DFT results

With HSE06 hybrid DFT, we obtain for Zn_Nb in Cu3Nb2O8 in P-1 (1-in-4 replacement) (remark: not the ground state) an a-axis lattice constant of 5.296 Å, a b lattice parameter of 5.318 Å, a lattice parameter c of 6.077 Å, an average of the 6 shortest interatomic distances from the doping site of 2.271 Å and a relative variation of the volume per atom of -0.727 %.

Calculations on a (10-11) surface slab of IrRh2In4 (ca. 8 Å thick, in the ordered crystal's own setting) with DFT (PBEsol) yield an a-axis lattice constant of 4.493 Å, a b lattice parameter of 14.71 Å, an average nearest-neighbor distance ⟨dNN⟩ of 2.640 Å and a thickness between the outermost atoms of 6.703 Å.

With r2SCAN meta-GGA, we obtain for Bi_Ge (site 3 of 4) in SnGe2Se2Te in P3m1 (6.25% Bi doping) an a-axis lattice constant of 4.116 Å, a lattice parameter c of 22.10 Å, an average of the 6 shortest interatomic distances from the doping site of 3.084 Å and a relative variation of the volume per atom of 1.517 %.

Calculations on F substituting for O (next to 2 Hf and 1 Nb) in HfNbO4 in P-421m (1 in 16) with r2SCAN meta-GGA yield an a-axis lattice constant of 4.857 Å, a lattice parameter c of 6.285 Å, an average of the 3 shortest interatomic distances from the doping site of 2.271 Å and a relative variation of the volume per atom of 0.967 %.

With r2SCAN+D3(BJ), we obtain for AlB3N3P in Imm2 an a-axis lattice constant of 2.518 Å, a b lattice parameter of 7.365 Å, a lattice parameter c of 12.79 Å, a ρ_calc of 1.854 g/cm3, an average nearest-neighbor distance ⟨dNN⟩ of 1.555 Å and an average distance between Al and its 5 nearest neighbours of 1.946 Å.

With r2SCAN meta-GGA, we obtain for Al_Zn in ZnSb2 in P4_32_12 (1-in-8 replacement) an a-axis lattice constant of 5.976 Å, a lattice parameter c of 21.13 Å, an average of the 4 shortest interatomic distances from the doping site of 2.684 Å and a relative variation of the volume per atom of 0.880 %.

With r2SCAN+rVV10, we obtain for Ge8S3Se4Te in Pm an a-axis lattice constant of 9.040 Å, a b lattice parameter of 3.771 Å and a lattice parameter c of 10.99 Å.

With r2SCAN meta-GGA, we obtain for Cu substituting for Pd (site 1 of 4) in Pt3Pd7 in P-1 (1 in 21) an a-axis lattice constant of 3.911 Å, a b lattice parameter of 5.515 Å, a lattice parameter c of 7.306 Å, an average of the 12 shortest interatomic distances from the doping site of 2.731 Å and a relative variation of the volume per atom of -0.636 %.

Calculations on PdCu7 in Fm-3m with r2SCAN meta-GGA yield an a-axis lattice constant of 7.258 Å.

Calculations on CsAlSe2 in C2/c with HSE06 hybrid DFT yield an a-axis lattice constant of 7.921 Å, a b lattice parameter of 12.83 Å, a lattice parameter c of 6.060 Å, a ρ_calc of 3.709 g/cm3, an average nearest-neighbor distance ⟨dNN⟩ of 2.753 Å and a β (conventional cell) of 112.4 degrees.

With HSE06 hybrid DFT, we obtain for As_Bi in eulytite-type bismuth germanate (1-in-8 replacement) an a-axis lattice constant of 10.60 Å, an average of the 3 shortest interatomic distances from the doping site of 1.812 Å and a relative variation of the volume per atom of 0.015 %.

With r2SCAN meta-GGA, we obtain for As substituting for S (next to 6 Mg) in Mg6CdZnS8 in P4/mmm (1 in 16) an a-axis lattice constant of 5.261 Å, a lattice parameter c of 10.47 Å, an average of the 6 shortest interatomic distances from the doping site of 2.680 Å and a relative variation of the volume per atom of 1.438 %.